NaSH [R3m]; DD-RSH-CAM; theoretical VBM–CBM gap 5.98 eV
NiBaS₂ [P4/nmm]; r²SCAN; magnetic moment 0.00 Bohr magnetons per atom